Compound & System & Method & Remark & Core-level C 1s binding-energy shift (relative to C bonded to H, 2 C and Y in gaseous YCp3) [eV] \\
\hline
α-cristobalite SiO2(101) surface with 4.9 single silanol groups per nm² & C atom (in C10H10O3Y; bonded to H, 2 C and Y; C-C 1.41 to 1.42 Å, C-Y 2.61 Å; one of 7 alike) of the adsorbed product of the step O-Y(C5H5)2* + O3 → O-Y(C5H5)(C5H5O3)* (earlier: YCp3 binds at O-H and loses Cp as CpH), coverage 0.61 per nm² & PBEsol ΔSCF on r2SCAN+rVV10 geometries & not checked against measurements; the product may have lower forms & -0.18 \\